MGGAC predicts that YAgSSe (Cmm2) has a mean electron mass of 0.46 m_e.

r²SCAN gives chalcopyrite MgSiAs$_2$ (I-42d) (-2% biaxial strain parallel to (110)) (remark: without LO-TO splitting) a top optical phonon of 407 cm-1.

HISS predicts that Sr$_6$Cu$_2$AuBi$_3$ (Immm) (remark: doubtful) has a mean electron mass of 0.20 m_e.

HSE06 gives La4Te2Se2HF3 (Cm) a mean distance from H to its 3 nearest neighbours of 2.431 Å and a mean distance from F to its 3 nearest neighbours of 2.442 Å.